Calculations on a neutral Mg vacancy in Mg2GeO4 (Pnma) (Mg-rich) with r²SCAN yield an E_f of 9.74 eV.

Calculations on a neutral vacant Sb site in BiSbS3 (Pnma) (Sb-rich) with r2SCAN+rVV10 yield an E_f of 2.64 eV.

Calculations on a neutral O vacancy in ilmenite-type MgGeO3 (R-3) (O-rich) with r²SCAN yield an E_f of 5.41 eV.

With r2SCAN+rVV10, we obtain for a neutral vacant Ag site in silver cadmium gallium telluride (AgCdGaTe3) (Cm) (Ag-rich) an E_f of 0.20 eV.

With r2SCAN+rVV10, we obtain for a neutral vacant Si site in Li2SiS3 (Cmc2_1) (Si-rich) an E_f of 4.26 eV.

Calculations on a neutral In vacancy in InAsTe (Pnma) (In-rich) with r2SCAN+rVV10 yield an E_f of 2.09 eV.

Calculations on a neutral N vacancy in Zr3O3N2 (Cmcm) (N-rich) with r²SCAN yield an E_f of 4.58 eV.

Calculations on a neutral vacant Cu site in copper molybdenum selenide (Cu2Mo3Se4) (P-1) (Cu-rich) with r²SCAN yield an E_f of 0.55 eV.

Calculations on a neutral vacant Ti site in rubidium iron titanium oxide (RbFeTi3O8) (Cm) (Ti-rich) with r2SCAN+U yield an E_f of 12.86 eV.

Calculations on a neutral vacant Si site in Sr2ZnSi2O7 (P-42_1m) (Si-rich) with r²SCAN yield an E_f of 12.45 eV.

Calculations on a neutral S vacancy in Rb3AsS4 (Pnma) (S-rich) with r²SCAN yield an E_f of 0.95 eV.

Calculations on a neutral vacant Pt site in intermetallic Mg2Pt (I4/mcm) (Pt-rich) with r²SCAN yield an E_f of 2.76 eV.

With r²SCAN, we obtain for a neutral vacant Te site in AlSiTe3 (P-31m) (Te-rich) an E_f of 1.69 eV.

Calculations on a neutral vacant O site in BaCoTeO6 (P312) (O-rich) with r2SCAN+U yield an E_f of 1.36 eV.

With PBEsol, we obtain for a neutral vacant Si site in Ho3GeSi4 (P-62c) (Si-rich) an E_f of 1.23 eV.

With r2SCAN+rVV10, we obtain for a neutral Te vacancy in AgBi3Te5 (P3m1) (Te-rich) an E_f of 1.34 eV.

With r2SCAN+rVV10, we obtain for a neutral vacant Se site in K2GeSe4 (P2_1/c) (Se-rich) an E_f of 0.51 eV.

Calculations on a neutral vacant Mg site in ordered Mg0.75Zn0.25Te (P-43m) (Mg-rich) with r²SCAN yield an E_f of 4.12 eV.

With r²SCAN, we obtain for a neutral vacant Ba site in barium scandium oxide (Ba2Sc2O5) (Ima2) (Ba-rich) an E_f of 8.64 eV.

Calculations on a neutral vacant O site in weberite-type Na2Te2O7 (O-rich) with r2SCAN+rVV10 yield an E_f of 1.44 eV.

With r2SCAN+U, we obtain for a neutral vacant Fe site in Ca3MgFe2(CO3)6 (P-1) (Fe-rich) an E_f of 2.99 eV.

With r²SCAN, we obtain for a neutral Cu vacancy in Cu2Au6Ga (P42/mnm) (Cu-rich) an E_f of 0.27 eV.

With r²SCAN, we obtain for a neutral vacant Fe site in iron boride (FeB2) (Pmmn) (Fe-rich) an E_f of 3.86 eV.

Calculations on a neutral vacant Se site in cesium lanthanum copper selenide (CsLa2CuSe4) (Cmcm) (Se-rich) with r2SCAN+rVV10 yield an E_f of 3.88 eV.